Computed values

| formula | space group | case | theory | remark | result |
|---|---|---|---|---|---|
| InGaZnO4 | P2/m | W on In's site, with its cations ordered, on the In site with 6 O neighbours at a mean 2.19 Å, net spin 0 μB at charge +3 and 1 μB at charge +2 | DD-r2SCAN | - | mass-weighted displacement ΔQ between charge states +3 and +2 7.71 amu^½ Å; peak atomic displacement for the +3/+2 charge-state pair 0.51 Å |
| 4H-carborundum | - | Cu dopant on a Si site, 4H polytype, 1×10²⁰ cm⁻³ neutral defects on hexagonal Si sites, 3 unpaired electrons each, orientational average | PBEsol (partly with r2SCAN force constants) + T-matrix and Boltzmann transport | the same calculation in r2SCAN missed its lab check; leaves out scattering by the defect's spin or reorientation; from a small supercell, whose images affect the defect strongly | kL (T = 300 K, boundary scattering length 20 nm) 24.3 W m-1 K-1; kL (T = 300 K, boundary scattering length 100 nm) 50.9 W m-1 K-1; kL (T = 300 K, boundary scattering length 1000 nm) 90.2 W m-1 K-1 |